First-principles data

We ran PBE0-D3(BJ)//ωB97X-D3(BJ) on the gas-phase dissociation GeCl3(NEtMe) → GeCl2(NEtMe) + Cl (remark: not checked against measurements) and found that its bond dissociation energy (BDE) at 0 K is 3.69 eV.
When Ru_{Y} in rhombohedral yttrium oxyfluoride (dopant-favourable growth limit, (Δμ_Ru, Δμ_Y) = (0, -7.19) eV with respect to the elements) is calculated with r²SCAN with HSE06 band edges (remark: not checked against measurements), the formation energy (charge -3, Fermi level at VBM) is 16.15 eV and the defect formation energy at mid-gap is 2.72 eV.
When an interfacial Ge dangling bond (Si₂Ge back-bonds) at SiO2 on unstrained Si0.25Ge0.75(001) (0.9 Å into the Si0.25Ge0.75 from interface 1, total charge +1, reaction: Ge-H + H on an anion → bare Ge + H2) is calculated with HISS + transition-state theory with a kT/h prefactor (remark: one path at one site in one model; the same calculation in HSE06 missed its lab check), the log10 of the reverse-reaction rate per second with zero-point vibrational energy correction, 125 °C is 6.4 and the log10 of the reverse-reaction rate per second with zero-point vibrational energy correction, 400 °C is 9.3.
We ran r²SCAN+rVV10 on r-TiO2 (rutile phase) (stress-free, space group P42/mnm, the ideal rutile cell's axes a ≤ b) (remark: not checked against measurements; from finite fields, so perhaps 2-3% low) and found that its high-frequency dielectric constant along a is 6.35, its bb component of the electronic dielectric tensor is 6.35 and its ε_∞ along c is 7.63.
We ran HSE06 on r²SCAN+rVV10 geometries on Y in place of Hf paired with a vacancy of O at the 180° domain wall on (010) in polar orthorhombic (Pca21) HfO2 (with the tetragonal pattern reversed and the polar layers in register, which is locally Pbca, charge +1, defect at (0, 0, 0) and (0.25, -0.25, -0.25) of the non-polar parent's cell, 3-fold O site, one defect per 53 Å² of wall) (remark: not checked against measurements; uncorrected for its images' field, which can attract the wall) and found that its defect binding energy at the domain wall, where positive values favor binding is 0.004 eV and its absolute energy difference between the two domains is 0.245 eV.
We ran r²SCAN on a nearest-neighbor Fe_{Ga}–H_{i} pair in wurtzite gallium nitride (defect charge +1, point group C3v) and found that its length of the defect's H-N bond is 1.017 Å and its net integrated spin magnetization is 5 Bohr magnetons.
We ran rev-vdW-DF2 on splitting of chemisorbed MoBr3 into adsorbed MoBr2 and a bromine adatom on Si-terminated MoSi2(112) with the tetragonal structure (remark: this method puts whole depositions too far uphill) and found that its reaction energy with each species adsorbed separately is -0.36 eV.
When the reaction [C5H7O2]* + Ru(cymene)(chd) → [C5H7O2]Ru(cymene)* + chd (Ru(cymene)(chd) = (1,3-cyclohexadiene)(p-cymene)ruthenium) at a full inhibitor layer of acetylacetone (enol) (bound by Hacac + NH2* → C5H7O2* + NH3; 3.4 per nm²) on amorphous Si3N4 with 4.3 NH2 and 4.3 NH per nm² (1.16 nm² cell, gas at 10 Pa) is calculated with transition-state theory on HSE06-D3(BJ)//r²SCAN+rVV10 (remark: not checked against measurements; its edge-sharing tetrahedra may be unusually reactive; no saddle was found; one patch of a glass that a learned potential made; the products lie above the transition state; the slab has a lower form; with estimated vibrations), the lg of the reactive collision probability at the surface at 250 °C is -26.6.